Calculated properties

hexagonal NbAlCo (P6_3/mmc, no. 194) (keeping the NbRuCo lattice) was studied in DFT (r2SCAN), where its elastic Debye temperature equals 464.6 K.

Within rigid-ion Morse (force field), tetragonal Ba2ZrGeO6 (P4/mmm, no. 123) (ordered P4/mmm structure with 33% unlike-atom pairs) is found to have an energy relative to the Fm-3m order of 34.34 meV/atom.